{"formula": "Ba2Nb6O15(TeO3)2", "sg": "#12", "xc": "r2SCAN shifted to the HSE06 gap", "refractive index at long wavelengths": 2.13, "electronic permittivity": 4.55, "refractive index at 589 nm": 2.20, "birefringence at long wavelengths": 0.089, "birefringence at 589 nm": 0.102, "Abbe number": 22}
{"formula": "KUH2Cl8", "sg": "P-1", "xc": "r2SCAN+rVV10 shifted to the HSE06 gap", "refractive index at long wavelengths": 1.67, "electronic permittivity": 2.79, "refractive index at 589 nm": 1.70, "birefringence at long wavelengths": 0.066, "birefringence at 589 nm": 0.070, "Abbe number": 33}
{"formula": "As2P", "sg": "#8", "xc": "r2SCAN+rVV10 shifted to the HSE06 gap", "refractive index at long wavelengths": 3.54, "electronic permittivity": 12.5, "refractive index at 589 nm": 4.05, "birefringence at long wavelengths": 0.407, "birefringence at 589 nm": 0.511, "onset of direct absorption at 1 per μm [eV]": 1.09}
{"formula": "C18H13N3", "sg": "#2", "xc": "r2SCAN+rVV10 shifted to the HSE06 gap", "refractive index at long wavelengths": 1.92, "electronic permittivity": 3.69, "refractive index at 589 nm": 2.04, "birefringence at long wavelengths": 0.539, "birefringence at 589 nm": 0.715, "Abbe number": 6.5}
{"formula": "NaLi3NiTeO6", "sg": "#5", "xc": "r2SCAN+U shifted to the HSE06 gap", "refractive index at long wavelengths": 1.81, "electronic permittivity": 3.29, "refractive index at 589 nm": 1.84, "birefringence at long wavelengths": 0.024, "birefringence at 589 nm": 0.027, "Abbe number": 41}
{"formula": "Li3Fe(CO3)(PO4)", "sg": "#11", "xc": "r2SCAN+U shifted to the HSE06 gap", "refractive index at long wavelengths": 1.64, "electronic permittivity": 2.71, "refractive index at 589 nm": 1.66, "birefringence at long wavelengths": 0.082, "birefringence at 589 nm": 0.086, "Abbe number": 59}
{"formula": "KTlSeO4", "sg": "#63", "xc": "r2SCAN shifted to the HSE06 gap+SOC", "refractive index at long wavelengths": 1.79, "electronic permittivity": 3.22, "refractive index at 589 nm": 1.83, "birefringence at long wavelengths": 0.044, "birefringence at 589 nm": 0.049, "Abbe number": 28}
{"formula": "LuSc2N3", "sg": "#164", "xc": "r2SCAN shifted to the HSE06 gap", "refractive index at long wavelengths": 3.00, "electronic permittivity": 8.98, "refractive index at 589 nm": 3.55, "birefringence at long wavelengths": 0.010, "birefringence at 589 nm": 0.003, "onset of direct absorption at 1 per μm [eV]": 1.80}
{"formula": "NiCoGaO4", "sg": "P4122", "xc": "r2SCAN+U shifted to the HSE06 gap", "refractive index at long wavelengths": 2.16, "electronic permittivity": 4.68, "refractive index at 589 nm": 2.25, "birefringence at long wavelengths": 0.001, "birefringence at 589 nm": 0.001, "Abbe number": 18}
{"formula": "BiAlO3", "sg": "#167", "xc": "r2SCAN shifted to the HSE06 gap+SOC", "refractive index at long wavelengths": 2.55, "electronic permittivity": 6.51, "refractive index at 589 nm": 2.73, "birefringence at long wavelengths": 0.026, "birefringence at 589 nm": 0.059, "Abbe number": 10}
{"formula": "K3VF6", "sg": "#12", "xc": "r2SCAN+U shifted to the HSE06 gap", "refractive index at long wavelengths": 1.42, "electronic permittivity": 2.03, "refractive index at 589 nm": 1.43, "birefringence at long wavelengths": 0.004, "birefringence at 589 nm": 0.004, "Abbe number": 85}
{"formula": "Sn5Se4", "sg": "P21/c", "xc": "r2SCAN+rVV10 shifted to the HSE06 gap", "refractive index at long wavelengths": 4.48, "electronic permittivity": 20.1, "refractive index at 589 nm": 3.71, "birefringence at long wavelengths": 0.142, "birefringence at 589 nm": 0.162, "onset of direct absorption at 1 per μm [eV]": 0.80}
{"formula": "LiHgI3", "sg": "Cmc21", "xc": "r2SCAN shifted to the HSE06 gap+SOC", "refractive index at long wavelengths": 2.23, "electronic permittivity": 4.95, "refractive index at 589 nm": 2.42, "birefringence at long wavelengths": 0.164, "birefringence at 589 nm": 0.210, "onset of direct absorption at 1 per μm [eV]": 2.45}
{"formula": "Na3MnF7", "sg": "#8", "xc": "r2SCAN+U shifted to the HSE06 gap", "refractive index at long wavelengths": 1.49, "electronic permittivity": 2.23, "refractive index at 589 nm": 1.51, "birefringence at long wavelengths": 0.036, "birefringence at 589 nm": 0.039, "Abbe number": 29}
{"formula": "Cs3DyEr2Se6", "sg": "#12", "xc": "r2SCAN+rVV10 shifted to the HSE06 gap", "refractive index at long wavelengths": 2.28, "electronic permittivity": 5.21, "refractive index at 589 nm": 2.42, "birefringence at long wavelengths": 0.064, "birefringence at 589 nm": 0.090, "Abbe number": 11}
{"formula": "KH2F3", "sg": "#15", "experiment": "KH2F3 (phase not stated): refractive index = 1.305 (at 589 nm, least principal value)", "xc": "r2SCAN shifted to the HSE06 gap", "refractive index at long wavelengths": 1.35, "electronic permittivity": 1.82, "refractive index at 589 nm": 1.35, "birefringence at long wavelengths": 0.053, "birefringence at 589 nm": 0.054, "Abbe number": 130}